First-principles data

amorphous MoO3 with 4.1 OH/nm² (model of the native oxide on Mo), reaction O-H* + MoCl5 → O-MoCl4* + HCl at a full inhibitor layer of ethanol (bound by EtOH + OH* → C2H5O* + H2O; 3.4 per nm²), 1.46 nm² surface unit cell, gas-phase pressure of 10 Pa / transition-state theory on r2SCAN+rVV10 (remark: not checked against measurements; from a constrained structure, not a true saddle; one patch of a glass that a learned potential made; the products lie above the transition state; with estimated vibrations) / lg(r_net / s⁻¹) per site, competing pathways excluded, T = 250 °C 3.1 / lg(r_net / s⁻¹) per site, competing pathways excluded, T = 400 °C 3.2 / lg(r_net / s⁻¹) per site, competing pathways excluded, T = 550 °C 2.6
zinc-blende gallium arsenide, silicon interstitial defect, lowest-energy structure on the migration pathway / HSE06 (remark: the same calculation in r2SCAN missed its lab check) / lowest principal value of the defect elastic dipole, q = +2, Fermi energy at the valence-band maximum (expansion positive) 7.8 eV / median eigenvalue of Pij for q = +2 and EF = Ev (positive = lattice expansion) 9.3 eV / largest elastic dipole eigenvalue at charge +2, Fermi energy at the valence-band maximum (positive if the lattice expands) 9.3 eV
an extra Na atom in amorphous MgSiO3, Fermi level at mid-gap / r2SCAN (remark: not checked against measurements; a learned potential made the glass) / thermodynamically stable charge state 1 e
reaction Ni(CO)4* → Ni(CO)3* + CO* on Al/Ni-terminated NiAl(110) precovered with 6.4 CO per nm², slab cell with a surface area of 0.94 nm² / harmonic transition-state theory on RPBE//rev-vdW-DF2 (remark: any barrier to entering the layer is left out; may be too fast, as any rise to the separated fragments isn't counted) / decadic logarithm of the reactive sticking coefficient at 300 °C in the absence of blocking by the layer -24.0
zinc blende GaN with In on 25% of the cation sites, stress-free, one quasi-random Ga36In12N48 cell / HSE06 on r2SCAN+rVV10 geometries (remark: not checked against measurements) / relative energy with respect to the wurtzite phase 23.8 meV per formula unit
HfO2(-111) (monoclinic, clean surface), C atom (bonded to 3 H and C; one of 4 alike) of intact adsorbed Hf(NEtMe)4, θ = 0.76 nm⁻² / HSE06 ΔSCF on r2SCAN+rVV10 geometries (remark: its lab check passed, but had no case like this) / BE(C 1s) relative to E_vac of the surface prior to adsorption (single-line experimental calibration) 289.89 eV
H interstitial in an amorphous In-Zn mixed oxide (In:Zn = 1:3 by moles of metal), number of atoms: 153, sample index: 4, Fermi level: CBM, reference: ½H2 / HISS (remark: a learned potential made the glass; not checked against measurements) / min. E_f over sites (charge state +1) -0.66 eV / formation energy at the most stable site in charge state -1 (hydride only at charge -1) 0.62 eV
Cu at the Σ9 symmetric tilt boundary with GB plane (114) and tilt axis [1-10] in bcc Mo, solute coverage of one atom per 0.84 nm² / PBEsol (remark: the same calculation in r2SCAN missed its lab check) / minimum segregation energy over all sites, relative to a substitutional site in bulk Mo (negative if bound) -1.01 eV
amorphous multicomponent oxide with In, Ga and Zn cations in a mole ratio of 1:3:6, O atom (neighbours Ga at 1.82 Å (which has 4 O), Ga at 1.87 Å (4 O), Zn at 2.01 Å (4 O); 2.41 Å from the defect) at interstitial H (charge -1; as H on metal; nearest metals Ga at 1.7 Å, Zn at 1.8 Å, Ga at 2.2 Å, Ga at 2.6 Å and In at 3.5 Å) / r2SCAN ΔSCF (remark: not checked against measurements; a learned potential made the glass; usually not the lowest form at this charge; without the cell's charged background, about 0.2 eV higher per unit of positive charge) / O 1s XPS binding energy shift vs. the mean over O atoms in the defect-free film 0.13 eV
H interstitial in an amorphous In-Ga mixed oxide (In:Ga = 1:1 by moles of metal), structure 4, 180 atoms per cell / HSE06 + transition-state theory with r2SCAN prefactors (remark: a learned potential made the glass; the activation energy is too high, to judge by measurements) / activation energy for defect diffusion (charge +1, 100–400 °C) 1.29 eV / log10 of the diffusion prefactor in cm²/s (charge +1, 100 to 400 °C) -1.1
aqueous cleavage of the Si-N bond of Si(NHSiH3)3-NH2 (a cluster model of silicon nitride) by HO2⁻ (keeping its O-O bond), 3 added explicit waters, c(etchant) = 1 mol/L, along the associative path / ωB97M-V/SMD//B3LYP-D4 (remark: this method missed its lab check) / ΔGRC relative to isolated reactants (T = 25 °C) 9.3 kJ mol⁻¹ / ΔG_TS1 relative to the sum of the isolated reactants (Si–O bond making, T = 25 °C) 51.0 kJ mol⁻¹ / free-energy difference at 25 °C (first intermediate, an adduct, minus separated reactants) 32.0 kJ mol⁻¹ / ΔG‡(TS2, H transfer) measured from the separated reactants at 25 °C 50.9 kJ mol⁻¹ / free energy of intermediate 2 (an adduct) with respect to the isolated reactants at 25 °C 10.7 kJ mol⁻¹ / ΔG(TS3, Si–O formation) vs. separated reactants at 25 °C 49.2 kJ mol⁻¹
non-crystalline Si3N4 with 4.3 surface NH2 and 4.3 surface NH per square nanometer, MoO2Cl2 adsorbed on a full inhibitor layer of butanoic acid (bound by nPrCOOH + NH2* → C4H7O2* + NH3; 4.3 per nm²), 1.16 nm² surface unit cell, gas-phase pressure of 10 Pa / transition-state theory on rev-vdW-DF2//r2SCAN+rVV10 (remark: not checked against measurements; one patch of a glass that a learned potential made; the slab has a lower form; with estimated vibrations) / log10(θ) at adsorption-desorption equilibrium for the intact molecule, 400 °C, reactions ignored -7.8
SiMe3(OH) adsorbed on bare Co(0001), coverage 1.19 per nm², intact / rev-vdW-DF2 (remark: the same calculation in r2SCAN+rVV10 missed its lab check) / energy of adsorption, negative when adsorption is favorable -0.71 eV
bare W(110), reaction [C2H5S]* + HfCl4 → Cl* + [C2H5S]HfCl3 at a full inhibitor layer of ethanethiol (bound by EtSH → C2H5S* + ½ H2; 6.1 per nm²), 1.48 nm² cell, gas at 10 Pa / transition-state theory on rev-vdW-DF2//r2SCAN+rVV10 (remark: not checked against measurements; from a constrained structure, not a true saddle; the top may be a constrained point on the way into the layer; with estimated vibrations) / log k (base 10, k in s⁻¹) for the surface reaction from the adsorbed state at 250 °C -8.9
Si28B6P4O75 model of BPSG with three B and two P for every 14 Si, reaction B-O + HF → B-F + H-O of one molecule with one B-O bond, at one 1.35 Å bond of the attacked BO3 unit, selected for low transition-state energy, the leaving O bridging 1 B and 1 Si at an angle of 155° / r2SCAN+rVV10 (remark: this method missed its lab check on reaction energies; the glass is a bond-switching model; other bonds change too; the molecule splits at another bond first) / energy change on reaction, starting from the free gas and the gas-free glass (negative when favoured) -0.87 eV
amorphous In-Ga-Zn oxide (In:Ga:Zn = 4:2:3), O atom (bonded to 3 In; 2.73 Å from the defect) at interstitial H (charge -1; as H on metal; nearest metals In at 1.9 Å, In at 2.1 Å, In at 3.0 Å, Zn at 3.3 Å and Ga at 3.6 Å) / HSE06 on r2SCAN geometries (remark: such values missed their lab check; a learned potential made the glass; usually not the lowest form at this charge) / electric quadrupole coupling constant C_Q of the O-17 nucleus 5.28 MHz
reactant complex (RC) of the silylation NiCl2(g) + SiH4(g) → Ni(SiH3)Cl(g) + HCl(g), triplet spin state / ωB97X-D3(BJ) / entropy minus the summed entropies of the isolated reactants, all at 1 bar and 298 K -95.7 J/(mol K) / Ni···H separation in the additional bonding contact between the reactants 1.78 angstrom / Mayer bond order of the extra nickel–hydrogen bond connecting the two reactant fragments 0.28 / Hirshfeld charge of the first reactant fragment -0.17 e / net spin population (α − β) on the first reactant moiety 1.92
a-Ta2O5 slab with 4.7 surface OH per nm², reaction SiMe3(NMe2) → SiMe3* + NMe2* (SiMe3(NMe2) = (dimethylamino)trimethylsilane), 1.27 nm² surface unit cell, gas-phase pressure of 10 Pa / transition-state theory on rev-vdW-DF2//r2SCAN+rVV10 (remark: this method missed its lab check on sticking probabilities; one patch of a glass that a learned potential made; the product can fall back, so it assumes a further step that takes 1 s; the slab has a lower form; with estimated vibrations) / lg(r_net / s⁻¹) per site, competing pathways excluded, T = 150 °C -1.9 / lg(r_net / s⁻¹) per site, competing pathways excluded, T = 250 °C -4.3 / lg(r_net / s⁻¹) per site, competing pathways excluded, T = 350 °C -5.9 / lg(r_net / s⁻¹) per site, competing pathways excluded, T = 450 °C -7.0
one Ni atom on a free-standing octahedral (1T) HfSe2 monolayer missing one Se atom from its upper face, adsorbed from above / r2SCAN+rVV10 / QB(Ni) -0.70 e / local magnetic moment on the Ni atom from Hirshfeld partitioning 0.00 μ_B / total magnetic moment 0 μ_B / shortest Ni-Hf distance 2.56 angstrom
wurtzite Al0.67Sc0.33N with 2.08% of the anions replaced by As, zero stress, one Al32Sc16N47As special quasirandom structure (SQS), single-domain / PBEsol (remark: the same calculation in r2SCAN+rVV10 missed its lab check) / 33 component of the piezoelectric strain tensor d 24.4 pm/V / 31 component of the piezoelectric strain tensor d -8.7 pm/V / 15 component of the piezoelectric strain tensor d -2.7 pm/V / piezoelectric strain coefficient d33,f of a laterally clamped film, along c 13.11 pm/V
first transition state in the aqueous cleavage of the Ge-H bond of Ge(SiH3)(OH)2-H (a cluster model of SiGe) by water, 3 further explicit waters, in pure water, associative path; at this point: Ge-O forms and 2 H transfers / B3LYP-D4/C-PCM / r(Ge–H_leaving) 1.540 angstrom / magnitude of the imaginary frequency ν‡ 768 cm-1 / r(Ge–O, forming) 2.030 angstrom / ∠(forming bond, bond to LG) 84 °
clean Si(001)-2×1 having a lone arsenic atom in the subsurface position just under the site, reaction SiH3CH3(g) → SiH2CH3* + H* (dissociative adsorption) at the two atoms of one dimer (bare Si and bare Si), in-plane supercell area 2.36 nm² / r2SCAN+rVV10 (remark: not checked against measurements; its electronic state is in doubt) / reactant adsorption energy (negative if bound) -0.56 eV
clean NiSi(010) slab (Miller indices referred to the Pnma cell with b shortest), Mo atom (in F5Mo; bonded to 5 F, and to Si and Ni of the surface) of reacted MoF6 (split into F4Mo (on Ni and Si) and 2 × F (on Si)), θ = 0.89 nm⁻² / r2SCAN ΔSCF on r2SCAN+rVV10 geometries (remark: its lab check passed, but had no case like this; the thin slab distorts; the surface is metastable, as it has a lower form; its calibration, in a metal, may not carry over; other products may be lower; less sure for a transition metal in a compound) / Mo 3d5/2 XPS peak position on a Fermi-referenced binding-energy scale calibrated with one measured line 229.31 eV
Si(100)-(2×1), with one NH2 and one H on each dimer, and every NH2 on the same side of the row, aniline adsorbed, 1.18 nm² cell / transition-state theory on r2SCAN+rVV10 (remark: not checked against measurements) / molecular desorption activation energy from the local Arrhenius slope at 250 °C 0.54 eV / base-10 logarithm of the Arrhenius A factor for non-dissociative desorption in s⁻¹ at 250 °C 16.9 / decadic logarithm of the molecular desorption rate constant in s⁻¹ at 150 °C 10.4 / decadic logarithm of the molecular desorption rate constant in s⁻¹ at 250 °C 11.6 / decadic logarithm of the molecular desorption rate constant in s⁻¹ at 350 °C 12.5 / decadic logarithm of the molecular desorption rate constant in s⁻¹ at 450 °C 13.0
the gas-phase reaction VCl3(OtBu) → VCl3 + OtBu / CCSD(T)//PBE0-D3(BJ) (remark: not checked against measurements; the program warned about an electronic state) / bond dissociation enthalpy (BDE) at 298 K 369.1 kJ mol⁻¹
thermal ALD of Ir on Ir(111) from Ir(MeCp)(chd), then N2O, doses: 10 Pa for 2 s then 100 Pa for 10 s, with 5 s purges, chd: 1,3-cyclohexadiene / a mean-field microkinetic model on rev-vdW-DF2 (worse than guessing on published processes) (remark: this model missed its lab check; the model has no sink for the precursor's carbon, so any that stays limits growth; no sign that the precursor is stable; rests on which adsorbates are assumed to crowd each other; the precursor may go on decomposing, so the real window may end far lower; the film may be impure; near this end, the outcome rests on a by-product's vapour pressure, which is very unsure; near this end, etching may be this functional's error) / top of the ALD temperature window over a 50 to 400 °C sweep 375 °C
single hafnium atom substituted into the copper lattice 1.2 Å beneath the (110) face / rev-vdW-DF2 (remark: this method missed its lab check on pure metals) / Hf_Cu defect formation energy with chemical potentials from solid Hf and solid Cu 0.03 eV / ΔE_seg (this site minus the equivalent site at 3.7 Å depth) -0.27 eV
freestanding corundum-type Al2O3 (α phase, R-3c) nanosheet with (01-12) faces and a thickness of 8 cation layers, top and bottom surfaces each with 2 H2O added per 24 Å², Miller indices of the 4.8 × 4.8 × 13.0 Å cell / one-shot HSE06 on r2SCAN+rVV10 orbitals and geometries (remark: the same calculation in r2SCAN+rVV10 missed its lab check) / surface energy per unit area (mean of both faces, relative to the crystal and free H2O at 0 K) -0.17 J m-2 / [E(slab + n H2O) − E(bare slab) − n E(H2O)]/n -1.496 eV
gas-phase reaction Y(NEtMe)3 + NH3 → Y(NH2)(NEtMe)2 + HNEtMe / r2SCAN-D4//PBE0-D3(BJ) (remark: not checked against measurements) / ΔH_298K for the reaction 2.7 kJ mol⁻¹
1H-NbS2 monolayer, free-standing, with one top-side S point vacancy and one Mo atom, adsorbed state for incidence from below / rev-vdW-DF2 (remark: the same calculation in r2SCAN+rVV10 missed its lab check) / z − z_mid, with z_mid the mid-plane of the sheet -2.15 angstrom
attack of HCl(aq) that breaks the Si–N bond of Si(NHSiH3)2F-NHSiH3 (a cluster representing silicon nitride), 3 more waters included explicitly, 1 mol dm⁻³ etchant with its components already associated, proceeds associatively, not by the lowest path found / ωB97M-V/C-PCM//B3LYP-D4 (remark: this method missed its lab check; ωB97M-V's Si-N barriers are far below those from measured etch rates) / free energy of activation ΔG_act (25 °C, max. rise from reactants or any prior minimum) 60.8 kJ mol⁻¹
amorphous InGaZnO4 surface bearing 6.9 OH per square nanometre, etch step *In + *OH + HCl(g) → *In-Cl + H2O(g) (HCl turning OH into H2O, with its Cl going to In), 1.16 nm² slab cell / rev-vdW-DF2//r2SCAN+rVV10 (remark: not checked against measurements; no saddle was found; one patch of a glass that a learned potential made; the barrier from the intact adsorbed state is unknown; the surface is metastable, as it has a lower form) / overall activation energy with desorption included, taken as the largest climb from any state to a later one 0.45 eV